Formula	Space group	Theory	Main peak position of the TDDFT energy-loss function [eV]
GdTe3 (gadolinium tritelluride)	#63	time-dependent r2SCAN	16.4
B20 iron monosilicide	-	time-dependent r2SCAN	23.9
Ba3IrO7 (barium iridium oxide)	#127	time-dependent r2SCAN	27.7
Ca2CoIrO6	P21/c	time-dependent r2SCAN	36.0
Mn7C3 (manganese carbide)	#62	time-dependent r2SCAN	25.3
MgPt5P (magnesium platinum phosphide)	#123	time-dependent r2SCAN	27.6
intermetallic LiPdAl2	#225	time-dependent r2SCAN	17.3
intermetallic Y3U2Ru4	#139	time-dependent r2SCAN	34.8
SrRuO3	Pnma	time-dependent r2SCAN	31.8
perovskite CaRhO3	Pnma	time-dependent r2SCAN	37.1
MgAl2S4	Pnma	time-dependent r2SCAN	19.3
Y2RuO6 (yttrium ruthenium oxide)	#14	time-dependent r2SCAN	36.2
Eu2RhH6 (europium rhodium hydride)	#225	time-dependent r2SCAN	31.4
LiScS2 (lithium scandium sulfide)	#166	time-dependent r2SCAN	19.6
Sc5Si2Se2	#64	time-dependent r2SCAN	17.5
intermetallic ScPd2Al3	#191	time-dependent r2SCAN	17.3
MoFe2B4 (molybdenum iron boride)	#71	time-dependent r2SCAN	26.0
Pt5AlSb (platinum aluminum antimonide)	#123	time-dependent r2SCAN	24.9
CsCl-type CoBe	-	time-dependent r2SCAN	25.4
LiBa2RuO6 (lithium barium ruthenium oxide)	#225	time-dependent r2SCAN	28.2
cobalt pentlandite (Co9S8)	-	time-dependent r2SCAN	24.3
orthorhombic CaTiO3	Pnma	time-dependent r2SCAN	34.8
Pt	Fm-3m	time-dependent r2SCAN	33.9
MgCo2Mn2O8 (magnesium cobalt manganese oxide)	#44	time-dependent r2SCAN	26.6
intermetallic TiRhAl5	#123	time-dependent r2SCAN	17.0
SrCoRuO5 (strontium cobalt ruthenium oxide)	#15	time-dependent r2SCAN	31.4
FeSb3O7	#20	time-dependent r2SCAN	22.5
Y2NpS3 (yttrium neptunium sulfide)	#139	time-dependent r2SCAN	18.3